First-principles data

Task: estimate the DFT-r2SCAN result for O-doped Σ9 (114)[1-10] symmetric tilt grain boundary in bcc Mo (most stable interstitial site, one solute atom per 0.84 nm²) (remark: this method missed its lab check).
Answer: segregation energy relative to an interstitial site in bulk Mo (negative = favorable segregation) -2.42 eV